Calculated properties

With r2SCAN, we obtain for a Zn atom (bonded to 4 O; 3.67 Å from the defect) at interstitial H (charge -1; as H on metal; nearest metals Zn at 1.6 Å, Ga at 2.2 Å, Ga at 2.6 Å, Ga at 3.0 Å and Zn at 3.1 Å) in amorphous oxide with a metal composition of In:Ga:Zn = 1:1:4 (remark: such values missed their lab check; a learned potential made the glass; usually not the lowest form at this charge; includes a lasting rearrangement of the glass) a quadrupole coupling C_Q of ⁶⁷Zn of 17.6 MHz and a field-gradient asymmetry η of 0.51.

Calculations on a Zn atom (bonded to 4 O; 3.53 Å from the defect) at an O vacancy (charge +2; the missing O was bonded to 1 In and 2 Zn; nearest metals Zn at 2.2 Å, In at 2.2 Å, Zn at 2.2 Å, Zn at 2.5 Å and Zn at 2.8 Å) in amorphous indium-zinc oxide (1:3 In:Zn) with r2SCAN (remark: such values missed their lab check; a learned potential made the glass) yield a quadrupole coupling C_Q of ⁶⁷Zn of -16.4 MHz and a field-gradient asymmetry η of 0.69.

Calculations on a Zn atom (bonded to 4 O; 2.83 Å from the defect) at an O vacancy with one H 2.0 Å away (charge -1; as H on metal; the missing O was bonded to 2 Ga and 2 Zn; the metals nearest to the vacant site are Ga at 1.5 Å, Zn at 1.6 Å, Ga at 2.0 Å, Zn at 2.7 Å and Zn at 2.8 Å) in amorphous gallium-zinc oxide (2:1 Ga:Zn) with r2SCAN (remark: such values missed their lab check; a learned potential made the glass; metals trap two of the electrons) yield a quadrupole coupling C_Q of ⁶⁷Zn of 23.1 MHz and a field-gradient asymmetry η of 0.38.

Calculations on a Zn atom (bonded to 4 O; 2.31 Å from the defect) at interstitial H (charge +1; as a hydroxyl; nearest metals Zn at 2.3 Å, Zn at 2.5 Å, Ga at 2.6 Å, Zn at 2.8 Å and Ga at 2.9 Å) in amorphous Ga-Zn oxide (Ga:Zn = 1:2) with LAK on r2SCAN geometries (remark: such values missed their lab check; a learned potential made the glass; includes a lasting rearrangement of the glass; the sign means little, as η is near 1) yield a quadrupole coupling C_Q of ⁶⁷Zn of 18.8 MHz.

With HSE06 on r2SCAN geometries, we obtain for a Zn atom (bonded to 5 O; to 4 O without the defect; 3.59 Å from the defect) at interstitial H (charge -1; as a hydroxyl; nearest metals Zn at 2.4 Å, Ga at 2.5 Å, Ga at 2.6 Å, Zn at 2.7 Å and Ga at 3.0 Å) in amorphous Ga-Zn oxide (Ga:Zn = 1:1) (remark: such values missed their lab check; a learned potential made the glass; metals trap two of the electrons; includes a lasting rearrangement of the glass) a quadrupole coupling C_Q of ⁶⁷Zn of 29.1 MHz.

Calculations on a Zn atom (bonded to 4 O and 1 H; to 4 O without the defect; 2.11 Å from the defect) at interstitial H (charge -1; as H on metal; nearest metals Zn at 1.7 Å, Ga at 1.9 Å, Zn at 2.1 Å, Ga at 2.4 Å and Zn at 2.9 Å) in amorphous oxide with a metal composition of In:Ga:Zn = 1:3:6 with HSE06 on r2SCAN geometries (remark: such values missed their lab check; a learned potential made the glass; usually not the lowest form at this charge) yield a quadrupole coupling C_Q of ⁶⁷Zn of -16.1 MHz.

Calculations on a Zn atom (bonded to 5 O at 1.93 to 2.14 Å) in amorphous gallium-zinc oxide (1:5 Ga:Zn) (quenched sample no. 3, free of defects) with r2SCAN with semicore states (remark: such values missed their lab check; a learned potential made the glass) yield a quadrupole coupling C_Q of ⁶⁷Zn of 6.5 MHz.

Calculations on a Zn atom (bonded to 4 O; 2.70 Å from the defect) at an O vacancy with one H 3.6 Å away (charge -1; as H on metal; the missing O was bonded to 1 In, 2 Ga and 1 Zn; the metals nearest to the vacant site are Ga at 1.3 Å, In at 1.7 Å, Zn at 2.7 Å, Ga at 3.1 Å and Zn at 3.3 Å) in amorphous oxide with a metal composition of In:Ga:Zn = 2:1:3 with LAK on r2SCAN geometries (remark: such values missed their lab check; a learned potential made the glass; metals trap two of the electrons, and in HSE06 such forms are almost never as stable as charge +1) yield a quadrupole coupling C_Q of ⁶⁷Zn of 30.2 MHz.

With HSE06 on r2SCAN geometries, we obtain for a Zn atom (bonded to 5 O; 3.59 Å from the defect) at an O vacancy with one H 4.2 Å away (charge -1; as H on metal; the missing O was bonded to 2 In and 2 Zn; the metals nearest to the vacant site are In at 1.6 Å, Zn at 2.0 Å, Zn at 2.5 Å, In at 3.1 Å and Zn at 3.3 Å) in amorphous indium-zinc oxide (1:2 In:Zn) (remark: such values missed their lab check; a learned potential made the glass; it may ionize in a larger cell; metals trap two of the electrons, and in HSE06 such forms are almost never as stable as charge +1) a quadrupole coupling C_Q of ⁶⁷Zn of -17.4 MHz.

Calculations on a Zn atom (bonded to 4 O at 1.96 to 2.06 Å) (the higher in coupling of 2 such) in amorphous indium-zinc oxide (1:5 In:Zn) (quenched sample no. 4, free of defects) with LAK on r2SCAN geometries (remark: such values missed their lab check; a learned potential made the glass) yield a quadrupole coupling C_Q of ⁶⁷Zn of 47.9 MHz.